First-principles data

Formula, Case, Method, Remark, Distance from the attacked P to the double bond's O [Å], Distance between the attacked P and the N of the molecule [Å], d(N_molecule–H_transferred) [Å], Distance from the double bond's O to the transferred H [Å]
"BPSG (Si28B6P4O75 model, Si:B:P = 14:3:2)", "reaction P=O + NH3 → P(NH2)-OH of one molecule with one P=O bond, at one 1.45 Å bond picked for a low transition state, with the attacked P bonded to O at 1.45, O at 1.56, O at 1.57 and O at 1.58 Å, and the double bond's O to P at 1.45 Å, the 2nd of 2 such, with the molecule beside it, before it reacts", r2SCAN+rVV10, the glass is a bond-switching model, 1.45, 3.24, 1.02, 2.51